crystal; space group; case; functional; remark; result
tetragonal CuAu2Zn; I4/mmm, no. 139; -; r2SCAN meta-GGA; -; "field gradient Vzz (Au) -2.22 ×10²¹ V/m²; field gradient's asymmetry (Au) 0.00"
Bi2CuScS5; Cmc21; -; r2SCAN meta-GGA; -; hole polaron mass 1.5 m_e
Mg2AgAu2; C2/m; 197Au Mössbauer spectrum; r2SCAN meta-GGA; -; "quadrupole splitting (Au) 0.41 mm/s; field gradient Vzz (Au) 3.56 ×10²¹ V/m²; field gradient's asymmetry (Au) 0.75"
orthorhombic Ir2AuZn8; Cmmm, no. 65; -; r2SCAN meta-GGA; -; "field gradient Vzz (Ir) -6.55 ×10²¹ V/m²; field gradient's asymmetry (Ir) 0.80; quadrupole coupling size (Ir) 129 MHz; highest NQR line (Ir) 71.2 MHz; field gradient Vzz (Au) -17.8 ×10²¹ V/m²; field gradient's asymmetry (Au) 0.05"
Pd(111) in contact with anti-anatase-structured Mo2N(101); -; -; r2SCAN+rVV10; this method failed its lab check; contact angle 36 degrees
tetragonal Ca2Pd4AuSb3; P-4m2, no. 115; 197Au Mössbauer resonance; r2SCAN meta-GGA; -; "quadrupole splitting (Au) 0.87 mm/s; field gradient Vzz (Au) 8.18 ×10²¹ V/m²; field gradient's asymmetry (Au) 0.00"
orthorhombic Ta3V2B6; Cmmm, no. 65; -; r2SCAN meta-GGA; -; permittivity at 633 nm (ε1) 0.09
Cu(111) in contact with W5Si3-structured Mo5Si3(101); -; -; r2SCAN+rVV10; -; contact angle 25 degrees
TaNb14Pt; Cmmm; -; r2SCAN meta-GGA; -; "field gradient Vzz (Pt) 6.00 ×10²¹ V/m²; field gradient's asymmetry (Pt) 0.18"
rhombohedral LaPtAu4; R3m, no. 160; -; r2SCAN meta-GGA; -; "field gradient Vzz (Pt) -21.1 ×10²¹ V/m²; field gradient's asymmetry (Pt) 0.00"
tetragonal MnPd4PtP; P4/mmm, no. 123; -; r2SCAN+SOC; -; "magnetic anisotropy constant -1.46 MJ/m³; magnetic anisotropy energy -0.96 meV per magnetic atom"
NaGdSe2; R-3m; -; r2SCAN+SOC; -; "orbital moments (spins along [0.10 0.20 1], Gd) 0.020 μB; orbital moments (spins along a, Gd) 0.018 μB"
triclinic Li2HgGa2Br6; P-1, no. 2; -; r2SCAN+rVV10; -; "field gradient Vzz (Hg) 9.56 ×10²¹ V/m²; field gradient's asymmetry (Hg) 0.60"
monoclinic HgAsP; Cm, no. 8; -; r2SCAN+rVV10; -; "field gradient Vzz (Hg) -67.5 ×10²¹ V/m²; field gradient's asymmetry (Hg) 0.16; quadrupole coupling size (Hg) 631 MHz; highest NQR line (Hg) 317 MHz"
triclinic RbHg2AuCl8; P-1, no. 2; -; r2SCAN+rVV10; -; "field gradient Vzz (Hg) -53.9 ×10²¹ V/m²; field gradient's asymmetry (Hg) 0.12"
orthorhombic VFeIrPt; Pmmm, no. 47; -; r2SCAN+SOC; -; "orbital moments (spins along a, Ir) 0.072 μB; orbital moments (spins along a, Pt) 0.028 μB"